Computed values

Formula & Symmetry & System & Method & Remark & net magnetic moment μ [μB per atom] \\
\hline
Co3Al & Pm-3m & - & PBEsol+SOC & - & 1.0 \\
Pt2Co3 & R-3m & on the lattice of Pt2Cu3 & HISS & - & 1.3 \\
TiAu$_{2}$ & I4/mmm & -1.2% isotropic strain within the (100) plane & HSE06 hybrid DFT & - & 0.3 \\
BaMn$_{2}$PbGe & Cmcm & - & optB88-vdW & not the ground state & 1.3 \\
FeRh$_{4}$ & I4/m & - & r2SCAN meta-GGA & not the ground state & 0.8 \\
D019 Fe$_{3}$Ga & - & ε$_{biax}$ = +1.6% in the (10$\bar{1}$0) plane, all other strains zero & optB86b-vdW & - & 1.6 \\
Gd$_{2}$MnFe$_{2}$ & Immm & at a pressure of 2.5 GPa & DFT (PBEsol) & - & 2.6 \\
CoGa & P2$_{1}$3 & - & r2SCAN+rVV10 & - & 0.5 \\
HfNbMn2 & P4/mmm & - & BEEF-vdW & - & 0.1 \\
Fe$_{7}$Al$_{2}$ & P$\bar{3}$m1 & at a pressure of 9 GPa & PBEsol+SOC & - & 1.6 \\
NiGa$_{2}$Se$_{4}$ & I$\bar{4}$ & - & DFT-LDA & - & 0.2 \\
cubic spinel MgV$_{2}$O$_{4}$ & - & +3% isotropic strain within the (001) plane & DFT (PBEsol) & not the ground state & 0.6 \\
Au2CrO2 & P-3m1 & - & HISS & doubtful: the k-mesh, or the interpolation on it, may be too coarse & 0.6 \\
CoPt$_{2}$ & C2/m & - & HSE06 hybrid DFT & - & 1.0 \\
Y$_{2}$LuCrO & P4/mmm & at a pressure of 15 GPa & r2SCAN meta-GGA & - & 0.7 \\
TaV2MoO6 & R3 & - & MS1 & doubtful & 0.3 \\